bare Mo(110), ordered monolayer of the phosphonic acid C12H24F3O3P (R-PO(OH)2 → RPO3H* + ½ H2, R = 12,12,12-trifluorododecyl), 3.58 molecules per nm², 1 per cell
functional: rev-vdW-DF2
remark: this kind of calculation missed its lab check; such tilts were far too large
tail-group tilt (from surface normal): 50 degrees

bare Cu(111), ordered monolayer of the thiol C11H24OS (R-SH → RS* + ½ H2, R = 11-hydroxyundecyl), 3.64 molecules per nm², 1 per cell
functional: rev-vdW-DF2
remark: this kind of calculation missed its lab check; without the metal adatoms that real thiolates bind; such tilts were far too large
tail-group tilt (from surface normal): 54 degrees